First-principles data

| formula | symmetry | functional | result |
|---|---|---|---|
| Hg3ZnSe4 | Amm2 | Stillinger-Weber (force field) | arithmetic mean of the Voigt and Reuss shear moduli 21.16 GPa; isotropic Young's modulus in the Voigt–Reuss–Hill (VRH) scheme 56.34 GPa; ν_VRH 0.332; vL (polycrystal) 3.315 km/s; S-wave velocity of the polycrystalline material 1.664 km/s; Debye temperature ΘD from the average sound velocity 185.9 K |
| Cd5HgS3Te3 | Cm | HLE17 | electron band mass 0.14 m_0 |